1. Pr3Re2O9 [P-1]: the study of doping limits (r2SCAN, against HSE06's band edges) n-type pinning energy below the CBM -0.48 eV, p-type doping limit relative to the valence band maximum 0.07 eV
2. As₄CdGa₄Se [R3m, No. 160]: the study of doping limits (r2SCAN+rVV10, against HSE06's band edges) n-type pinning energy below the CBM -0.20 eV, p-type doping limit relative to the valence band maximum -0.10 eV
3. CuO₂Rb [Cmcm, No. 63]: the study of doping limits (r2SCAN, against HSE06's band edges) n-type pinning energy below the CBM -0.82 eV, p-type doping limit relative to the valence band maximum 1.14 eV
4. ordered AuAlTe₀.₅Se₁.₅ [C2, No. 5]: the study of doping limits (r2SCAN+rVV10, against HSE06's band edges) n-type pinning energy below the CBM 1.49 eV
5. Ag₂CdGeSeTe₃ [Cm, No. 8]: the study of doping limits (r2SCAN+rVV10, against HSE06's band edges) n-type pinning energy below the CBM 0.24 eV, p-type doping limit relative to the valence band maximum 0.07 eV, max(n-type doping limit below CBM, p-type doping limit above VBM) 0.24 eV
6. ordered GeSe₀.₇₅S₀.₂₅ [P1̄, No. 2]: the study of doping limits (r2SCAN+rVV10, against HSE06's band edges) n-type pinning energy below the CBM 0.57 eV, p-type doping limit relative to the valence band maximum -0.31 eV
7. ordered Hg₀.₅Cd₀.₅Se [P4̄m2, No. 115]: the study of doping limits (r2SCAN+rVV10, against HSE06's band edges) n-type pinning energy below the CBM -0.72 eV, p-type doping limit relative to the valence band maximum 0.04 eV
8. ordered Mg₀.₈Zn₀.₂O [C2/m, No. 12]: the study of doping limits (r2SCAN, against HSE06's band edges) n-type pinning energy below the CBM 1.337 eV, p-type doping limit relative to the valence band maximum 0.35 eV
9. CdInSbTe [R3m]: the study of doping limits (r2SCAN+rVV10, against HSE06's band edges) n-type pinning energy below the CBM -0.26 eV, p-type doping limit relative to the valence band maximum 0.03 eV
10. ordered Mg₀.₅Zn₀.₅Te₀.₅Se₀.₅ [R3m, No. 160]: the study of doping limits (r2SCAN+rVV10, against HSE06's band edges) n-type pinning energy below the CBM 0.275 eV, p-type doping limit relative to the valence band maximum -0.37 eV
11. La₂O₄Zn [Pnma, No. 62]: the study of doping limits (r2SCAN, against HSE06's band edges) n-type pinning energy below the CBM 0.91 eV, p-type doping limit relative to the valence band maximum 1.10 eV
12. CuLiTe₃Zr [C2/m, No. 12]: the study of doping limits (r2SCAN, against HSE06's band edges) n-type pinning energy below the CBM 0.40 eV, p-type doping limit relative to the valence band maximum 0.14 eV
13. BeCu₂SnTe₄ [I4̄, No. 82]: the study of doping limits (r2SCAN+rVV10, against HSE06's band edges) n-type pinning energy below the CBM 0.33 eV, p-type doping limit relative to the valence band maximum -0.19 eV, minimum of the electron and hole doping limits -0.19 eV
14. Al₂HgTe₄ [I4̄, No. 82]: the study of doping limits (r2SCAN+rVV10, against HSE06's band edges) n-type pinning energy below the CBM 0.35 eV, p-type doping limit relative to the valence band maximum 0.37 eV, minimum of the electron and hole doping limits 0.35 eV
15. CuLaSTe [P2₁/c, No. 14]: the study of doping limits (r2SCAN+rVV10, against HSE06's band edges) n-type pinning energy below the CBM 0.29 eV, p-type doping limit relative to the valence band maximum -0.49 eV
16. In2AlAs3 [I-4m2]: the study of doping limits (r2SCAN, against HSE06's band edges) n-type pinning energy below the CBM -0.78 eV, p-type doping limit relative to the valence band maximum -0.41 eV